Calculated properties

germanium, Br substitutional (Br_Ge) by DD-RSH-CAM (remark: this charge state isn't settled) => nearest-neighbour Br–Ge distance, charge state -2 2.50 Å, displacement of Br from the lattice site in charge state -2 1.47 Å
rutile GeO2 in P42/mnm, Br on O's site by hybrid DFT (HSE06) => nearest-neighbour Br–Ge distance, charge state +1 2.24 Å, displacement of Br from the lattice site in charge state +1 0.27 Å
α-germanium(II) selenide in Pnma, Br-for-Se substitution (Br_Se) by DD-RSH-CAM => nearest-neighbour Br–Ge distance, charge state +1 2.63 Å, displacement of Br from the lattice site in charge state +1 0.13 Å, nearest-neighbour Br–Ge distance, charge state -1 2.56 Å, displacement of Br from the lattice site in charge state -1 0.15 Å